Simulation summary

TASK gives Ag2MnCr2S6 (silver manganese chromium sulfide) (C2/m) a largest spin moment on one atom of 3.594 μB.

PBEsol gives a neutral Ga vacancy defect (Vac_Ga) (site 1 of 2) in NaAgGa2S4 (sodium silver gallium sulfide) (I-4) (32-atom supercell, referenced to the pure elements) a defect formation energy of 5.2 eV.

HSE06 predicts that Li3AcAsP (C2/m) has an elastic Debye temperature of 349.9 K.

HSE06 gives the (11-20) surface of YCuP (P-6m2) (7.8 Å film) a density of states within about 0.2 eV of the Fermi level of 0.557 states/eV per atom.

r2SCAN gives a neutral Cu self-interstitial (Cu_i) in AgCu8Se6 (silver copper selenide) (R-3) (30-atom supercell, referenced to the pure elements) a defect formation energy of 0.3 eV.

r2SCAN+D4 predicts that a neutral Na interstitial in NaAlP2S6 (Fdd2) (40-atom cell, from the pure elements) has a defect formation energy of -0.3 eV.

PBEsol gives V3Mo2Rh (P4/mmm) a density of states within about 0.2 eV of the Fermi level of 0.829 states/eV per atom, a shear modulus (Hill average) of 70.42 GPa, a Young's modulus (Hill average) of 192.7 GPa, an elastic constant C11 of 393.8 GPa, an elastic constant C12 of 187.7 GPa and an elastic constant C13 of 151.6 GPa.

PBEsol predicts that Ga substituting for In (4-fold site) in InBr2 (Pnna) (1 in 16) has a substitution energy of -0.2 eV.

PBEsol gives intermetallic Fe4Pt5Ni4 (I4/m) a transverse speed of sound in a polycrystal of 2.419 km/s and an elastic Debye temperature of 346.3 K.

HSE12 predicts that the (110) surface plane of intermetallic Sc5FeZn4 (P4/mmm) (6.8 Å thick) (remark: doubtful: it includes the strain energy of another functional's geometry) has a surface energy of 1.3 J/m2.

PET-OMAD-S (machine-learned potential) predicts that intermetallic SrCaSn (F-43m) has a bulk modulus of 28 GPa.

r2SCAN gives La2Ir2RhHg (C2/m) a density of 13.26 g/cm³, a mean distance to the nearest neighbour of 2.881 Å, a lattice constant a of 9.376 Å, a lattice constant b of 5.636 Å, a lattice constant c of 5.439 Å and a β of the conventional cell of 122.7 °.